Computed values

Formula  Space group  System  experiment  Functional  Remark  Electron affinity χ [eV]
ordered WS1.5Se0.5  No. 8  nanosheet, number of layers: 1  -  PBEsol  doubtful  3.7
alpha-quartz GeO2  P3221  (0001) surface, 9.6 Å film  -  RPBE  -  4.8
hexagonal GeSb2Te4  R-3m  sheet, 2 layers  -  r²SCAN  -  4.2
Bi1 I1 Te1  No. 156  nanosheet, number of layers: 1  -  r²SCAN+D3(BJ)  doubtful  3.9
Bi2 In1 Sb1 Te6  No. 6  nanosheet, number of layers: 1  -  PBE+D3(BJ)  doubtful  4.8
Br6 Cs2 Pt1  -  (110)-oriented film, thickness ≈ 8 Å, H substituted for the outermost Br  -  PBEsol  -  3.0
ordered BiSbSe0.5Te2.5  No. 6  nanosheet, number of layers: 1  -  rev-vdW-DF2  doubtful  4.5
S1 Se1 Sn1  No. 12  nanosheet, number of layers: 1  -  HSE06  -  5.0
SnSiGe2  P3m1  (11-20) surface, 6.2 Å film, hydrogen-capped  -  WC  -  3.0
S1 Se1 W1  No. 160  nanosheet, 2 layers thick  -  HSE06@PBE  doubtful  3.0
ordered Sn0.5Ge0.5Se0.5Te0.5  No. 6  nanosheet, 2 layers thick  -  rev-vdW-DF2  doubtful  4.9
Al1 As3 Ga1 In1  No. 156  (11-20) slab, 4.2 Å thick film  -  HSE06@PBE  -  3.3
ordered Ga0.5Al0.5As  No. 26  (010) slab, 13.8 Å thick film  -  PBE  -  3.7
hexagonal ZnTe  No. 186  (11-20) slab, 12.8 Å thick film  ZnTe (zincblende, F-43m): electron affinity = 3.53 eV (300 K)  PBE  -  3.3
ordered Sn0.5Ge0.5  No. 186  (10-10) slab, H-terminated 7.4 Å slab  -  LDA  -  3.9
Cd1 Mg1 O6 Zn4  No. 8  (010) slab, 15.1 Å thick film  -  vdW-DF-cx  -  5.1